compound  symmetry  system  method  remark  result
Bi2O6ScY  R3, No. 146  -  DFT-r2SCAN  -  total (electronic + ionic) dielectric constant 30.3
Gd3SbO3  C2/m  -  DFT-r2SCAN  -  phonon cutoff frequency 562 cm^-1; maximum longitudinal phonon frequency at the Gamma point 547 cm^-1; DOS-weighted average phonon frequency ω_av 225 cm^-1; Debye temperature Θ_D based on the mean phonon frequency ⟨ω⟩ 431 K; largest phonon band gap 16 cm^-1; zero-point vibrational energy (ZPVE) 41.8 meV atom⁻¹
F3KOTe  P2_1, No. 4  -  DFT-r2SCAN  -  K-projected ⟨ω_ph⟩ 122 cm^-1; Te-projected ⟨ω_ph⟩ 171 cm^-1; O-projected ⟨ω_ph⟩ 422 cm^-1; F-projected ⟨ω_ph⟩ 257 cm^-1
cadmium germanium diphosphide chalcopyrite  -  T/K = 600  DFT-r2SCAN  -  lattice heat conductivity 6.1 W/m·K; lattice thermal conductivity without isotope scattering 6.2 W/m·K; lattice thermal conductivity including grain-boundary scattering (100 nm grains) 2.8 W/m·K; phonon thermal diffusivity 3.4 mm²/s; constant-volume heat capacity 1.79 MJ/(m³ K); C_v-weighted anharmonic phonon linewidth as % of frequency 1.6
Ba3O11Te4  P-1, No. 2  mobile holes (h⁺)  HSE06+SOC  The holes are so heavy that they may hop rather than move in bands, which the calculation assumes  Seebeck coefficient at 300 K and a carrier concentration of 1e+18 cm⁻³ 713 uV/K; Seebeck coefficient at 300 K and a carrier concentration of 1e+19 cm⁻³ 515 uV/K; Seebeck coefficient at 300 K and a carrier concentration of 1e+20 cm⁻³ 316 uV/K; Seebeck coefficient at 300 K and a carrier concentration of 1e+21 cm⁻³ 119 uV/K
Nb2FePtSn2  I-42d  -  r²SCAN+SOC  The undoped crystal's own electrons and holes change the coefficient by 10 μV/K or more up to 10¹⁸ per cm³ at 600 K and up to 10¹⁹ at 900 K, and the second set's often at heavier doping and lower temperature too. Those values, of which some even have their sign reversed, hang on the gap, and on giving electrons and holes the same relaxation time. HSE06 gives these bands a gap of 1.08 eV  σ/τ (undoped, 600 K) 0.021 ×10¹⁸ per Ω m s; σ/τ (undoped, 900 K) 0.31 ×10¹⁸ per Ω m s
Cs4Co3F10  P-1  at 300 K  r²SCAN+U  -  cubic force at classical thermal amplitudes (% of harmonic) 28; 4ph percentage of the scattering rate of heat-carrying modes 19; off-diagonal contribution to lattice thermal conductivity in percent 42
6H-A Ba3NiO9Sb2  -  -  r²SCAN+U  -  rms vibrational amplitude of barium along a single axis at T = 298 K 0.085 angstrom; rms vibrational amplitude of nickel along a single axis at T = 298 K 0.069 angstrom; rms vibrational amplitude of antimony along a single axis at T = 298 K 0.060 angstrom; rms vibrational amplitude of oxygen along a single axis at T = 298 K 0.097 angstrom